Simulation summary

AsH₃ adsorption on Si(100)-2×1 with a single H on each atom of every dimer, coverage 0.85 per nm², intact; r2SCAN+rVV10; shortest nonbonded distance from adsorbate As to surface H: 2.96 Å; largest change in As-H bond length on adsorption: 0.004 Å
AsH3 adsorbed on hydroxylated rutile SnO2(110), with 4.7 terminal OH and 4.7 bridging OH per nm², coverage 0.78 per nm², intact; r2SCAN+rVV10; shortest nonbonded distance from adsorbate As to surface H: 2.75 Å; largest change in As-H bond length on adsorption: -0.004 Å
AsH₃ adsorption complex on OH-covered amorphous SiO₂, with 4.1 OH groups/nm², coverage 0.69 per nm², intact; r2SCAN+rVV10 (remark: one small patch, and a learned potential made the glass; the surface is metastable, as it has a lower form); shortest nonbonded distance from adsorbate As to surface H: 2.42 Å; largest change in As-H bond length on adsorption: -0.012 Å